Calculated properties

Task: estimate the PBEsol+DMFT result for substitutional tin on the tantalum site (site 1 of 2) in MoTa2HfC4 (I-4m2, #119) (25% Sn substitution).
Answer: largest local d moment surviving at long times in the paramagnet 0.101 Bohr magnetons and largest instantaneous d-shell magnetic moment 1.735 Bohr magnetons

Task: estimate the PBEsol+DMFT result for substitutional selenium on the oxygen site in layered lithium niobite (25% Se substitution).
Answer: largest local d moment surviving at long times in the paramagnet 0.000 Bohr magnetons and largest instantaneous d-shell magnetic moment 1.610 Bohr magnetons

Q: What does PBEsol+DMFT give for Co2FeSi (Fm-3m)?
A: The largest local d moment surviving at long times in the paramagnet is 2.518 Bohr magnetons and the largest instantaneous d-shell magnetic moment is 2.723 Bohr magnetons.

Task: estimate the PBEsol+DMFT result for Zn substituting for Fe in Hf5FeSb2 (C2/c) (1 in 4).
Answer: largest local d moment surviving at long times in the paramagnet 0.389 Bohr magnetons and largest instantaneous d-shell magnetic moment 1.803 Bohr magnetons

Task: estimate the PBEsol+DMFT result for a neutral manganese monovacancy in MnRbCl2Br (I4/mcm, #140) (calculated in a cell of 40 atoms).
Answer: largest local d moment surviving at long times in the paramagnet 4.852 Bohr magnetons and largest instantaneous d-shell magnetic moment 4.867 Bohr magnetons

Task: estimate the PBEsol+DMFT result for KMnCl3 (P21/m) (remark: not the ground state).
Answer: largest local d moment surviving at long times in the paramagnet 4.858 Bohr magnetons and largest instantaneous d-shell magnetic moment 4.872 Bohr magnetons

Task: estimate the PBEsol+DMFT result for substitutional molybdenum on the tungsten site in Ti2WSiC4 (P3m1, #156) (1 out of 4).
Answer: largest local d moment surviving at long times in the paramagnet 0.331 Bohr magnetons and largest instantaneous d-shell magnetic moment 1.774 Bohr magnetons

Q: What does PBEsol+DMFT give for WNbO5 (P4/nmm, #129)?
A: The largest local d moment surviving at long times in the paramagnet is 0.136 Bohr magnetons, the largest instantaneous d-shell magnetic moment is 1.430 Bohr magnetons and the quasiparticle mass renormalization is 1.071.

Task: estimate the PBEsol+DMFT result for CoAl (P213).
Answer: largest local d moment surviving at long times in the paramagnet 0.219 Bohr magnetons and largest instantaneous d-shell magnetic moment 1.351 Bohr magnetons

Q: What does PBEsol+DMFT give for substitutional bismuth on the tellurium site (next to 1 Ag and 3 Mn) in MnAgNaTe2 (P3m1, #156) (1 out of 12) (remark: not the ground state)?
A: The largest local d moment surviving at long times in the paramagnet is 4.812 Bohr magnetons and the largest instantaneous d-shell magnetic moment is 4.832 Bohr magnetons.

Task: estimate the PBEsol+DMFT result for Cu3Ni8 (C2/m, #12).
Answer: largest local d moment surviving at long times in the paramagnet 0.306 Bohr magnetons, largest instantaneous d-shell magnetic moment 1.029 Bohr magnetons and quasiparticle mass renormalization 2.190

Q: What does PBEsol+DMFT give for a neutral tantalum monovacancy in MoTaS4 (P1, #1) (calculated in a cell of 36 atoms)?
A: The largest local d moment surviving at long times in the paramagnet is 0.173 Bohr magnetons and the largest instantaneous d-shell magnetic moment is 1.747 Bohr magnetons.

Task: estimate the PBEsol+DMFT result for a (10-10)-oriented MnTaGe surface (P-62m, #189) (16.7 Å slab).
Answer: largest local d moment surviving at long times in the paramagnet 2.734 Bohr magnetons and largest instantaneous d-shell magnetic moment 3.107 Bohr magnetons

Task: estimate the PBEsol+DMFT result for Ti2MgO4 (R3m, #160).
Answer: largest local d moment surviving at long times in the paramagnet 0.349 Bohr magnetons and largest instantaneous d-shell magnetic moment 1.361 Bohr magnetons

Task: estimate the PBEsol+DMFT result for O substituting for N in FeCo2InN (P4/mmm) (1 in 6).
Answer: largest local d moment surviving at long times in the paramagnet 1.750 Bohr magnetons and largest instantaneous d-shell magnetic moment 2.269 Bohr magnetons

Q: What does PBEsol+DMFT give for Fe2PtPdSi2 (P4mm)?
A: The largest local d moment surviving at long times in the paramagnet is 1.488 Bohr magnetons and the largest instantaneous d-shell magnetic moment is 2.130 Bohr magnetons.

Task: estimate the PBEsol+DMFT result for Er substituting for Nb in NbO (Pm-3m) (1 in 12).
Answer: largest local d moment surviving at long times in the paramagnet 0.092 Bohr magnetons and largest instantaneous d-shell magnetic moment 1.579 Bohr magnetons

Q: What does PBEsol+DMFT give for substitutional chromium on the indium site in indium gallium zinc oxide (R3m, #160) (1 out of 4)?
A: The largest local d moment surviving at long times in the paramagnet is 2.972 Bohr magnetons and the largest instantaneous d-shell magnetic moment is 3.098 Bohr magnetons.

Task: estimate the PBEsol+DMFT result for substitutional ruthenium on the silicon site (site 3 of 3) in Fe11Si5 (Pm-3m, #221) (1 out of 10).
Answer: largest local d moment surviving at long times in the paramagnet 2.269 Bohr magnetons and largest instantaneous d-shell magnetic moment 2.572 Bohr magnetons

Q: What does PBEsol+DMFT give for hexagonal perovskite rubidium cobalt trichloride (P63/mmc, #194)?
A: The largest local d moment surviving at long times in the paramagnet is 2.881 Bohr magnetons and the largest instantaneous d-shell magnetic moment is 2.902 Bohr magnetons.

Q: What does PBEsol+DMFT give for BaMnRuP2 (I-4m2)?
A: The largest local d moment surviving at long times in the paramagnet is 1.474 Bohr magnetons, the largest instantaneous d-shell magnetic moment is 2.382 Bohr magnetons and the quasiparticle mass renormalization is 2.447.

Task: estimate the PBEsol+DMFT result for Al3AgTi2 (R-3m, #166).
Answer: largest local d moment surviving at long times in the paramagnet 0.435 Bohr magnetons and largest instantaneous d-shell magnetic moment 1.704 Bohr magnetons

Q: What does PBEsol+DMFT give for PdPt3Co4 (P4/mmm, #123)?
A: The largest local d moment surviving at long times in the paramagnet is 1.560 Bohr magnetons and the largest instantaneous d-shell magnetic moment is 1.881 Bohr magnetons.

Q: What does PBEsol+DMFT give for alpha-trizinc divanadate?
A: The largest local d moment surviving at long times in the paramagnet is 0.000 Bohr magnetons and the largest instantaneous d-shell magnetic moment is 1.478 Bohr magnetons.